DFT results

compound & space group & functional & formation energy [eV per atom] \\
\hline
MoRu & P4/mmm & r2SCAN & 0.1 \\
rhombohedral NaIBr$_2$ & R$\bar{3}$m & r2SCAN+rVV10 & -0.9 \\
Li5TiP3 & C2/m & r2SCAN+rVV10 & -0.9 \\
monoclinic La$_4$B$_2$N$_5$ & C2/m & r2SCAN+rVV10 & -1.6 \\
cubic Tl$_3$OBr & Pm$\bar{3}$m & r2SCAN+rVV10 & -0.5 \\
tetragonal SrAu$_2$Al$_2$ & I4/mmm & r2SCAN & -0.6 \\
orthorhombic BeHI & Cmc2$_1$ & r2SCAN+rVV10 & -0.4 \\
GaTeCl & Pnnm & r2SCAN+rVV10 & -0.9 \\